| Formula | Symmetry | System | Method | Result |
|---|---|---|---|---|
| NaClF2(10-10) surface | No. 166 | 5.4 Å thick | GGA-PBEsol | VBM depth below vacuum 6.28 eV |
| GdCu2In(110) surface | No. 225 | 9.3 Å thick | GGA-PBEsol | surface energy 1.32 J m-2 |